| Compound | Symmetry | System | Theory | Result |
|---|---|---|---|---|
| TiZrCu2 | P4mm, #99 | using the HfZrCu2 cell parameters | MS-B86bl | density of electronic states g(E) within roughly 0.2 eV on either side of the Fermi level 0.677 states/eV per atom; average Fermi velocity 3.802 10⁵ m/s |
| BaNi | P6_3/mmc, #194 | - | PBEsol+SOC | density of electronic states g(E) within roughly 0.2 eV on either side of the Fermi level 0.805 states/eV per atom |
| CaRhAl4Si2 | P4/mmm, #123 | using the SrRhAl4Si2 cell parameters | MS2 | density of electronic states g(E) within roughly 0.2 eV on either side of the Fermi level 0.214 states/eV per atom |
| Ca2Rh3Zn | R-3m | - | hybrid DFT (HSE06) | density of electronic states g(E) within roughly 0.2 eV on either side of the Fermi level 0.352 states/eV per atom; modulus of rigidity (Hill average) 43.50 GPa; polycrystalline Young's modulus (Hill) 115.4 GPa; C11 180.8 GPa; C12 87.02 GPa; C13 66.67 GPa |
| TiNbAl | Imm2, #44 | - | rMS-RPBEl | density of electronic states g(E) within roughly 0.2 eV on either side of the Fermi level 0.971 states/eV per atom; average Fermi velocity 2.999 10⁵ m/s |
| Mg4ZnAl | I422 | - | BLYP+SOC | density of electronic states g(E) within roughly 0.2 eV on either side of the Fermi level 0.403 states/eV per atom |
| CaMg6Y | P-6m2 | - | DFT (r2SCAN) | density of electronic states g(E) within roughly 0.2 eV on either side of the Fermi level 0.690 states/eV per atom |
| ThCr2Si2-type SrCo2Si2 | I4/mmm | +1% biaxial strain in the (001) plane | SOGGA | density of electronic states g(E) within roughly 0.2 eV on either side of the Fermi level 0.533 states/eV per atom; elastic strain energy 2.184 meV/atom; mean in-plane stress σ∥ (positive = tensile) 2.070 GPa |
| MgLaZn2Cd | I-4m2, #119 | - | HISS | density of electronic states g(E) within roughly 0.2 eV on either side of the Fermi level 0.592 states/eV per atom |
| MgPtCu2 | P4/mmm, #123 | - | PBEsol+SOC | density of electronic states g(E) within roughly 0.2 eV on either side of the Fermi level 0.217 states/eV per atom; average Fermi velocity 8.111 10⁵ m/s |
| Rh5Al | P4/mmm, #123 | - | MS1 | density of electronic states g(E) within roughly 0.2 eV on either side of the Fermi level 0.968 states/eV per atom |
| TaNbSi2C4 | P3m1, #156 | - | DFT (LDA) | density of electronic states g(E) within roughly 0.2 eV on either side of the Fermi level 0.371 states/eV per atom |